{"formula": "underdense amorphous InGaZnO4 of density 5.24 g/cm³", "case": "O atom (bonded to 4 In; to 3 In without the defect; 3.18 Å from the defect) at an O vacancy (charge 0; the missing O was bonded to 1 In, 1 Ga and 1 Zn; nearest metals Zn at 1.6 Å, Ga at 1.8 Å, In at 2.5 Å, Zn at 2.6 Å and In at 3.1 Å)", "xc": "LAK on r²SCAN geometries", "remark": "such values missed their lab check; a learned potential made the glass", "C_Q (e²qQ/h) of ¹⁷O [MHz]": -3.55}